Calculated properties

formula & symmetry & case & method & result & measured \\
\hline
NaSbO2 & C2/c & - & r2SCAN & ΔEf -1.62 eV per atom & - \\
BeAuF7 & P3 & - & r2SCAN+rVV10 & net magnetization 0.00 Bohr magnetons per atom & - \\
Si (silicon) & #12 & - & HSE06 & calculated band gap 0.44 eV & Si (phase not stated): band gap = 1.1 eV (indirect, bulk) \\
Ni6Ge2B & #189 & (11-20) facet, ISPIN = 1 & r2SCAN & specific surface energy 1.94 J/m^2 & - \\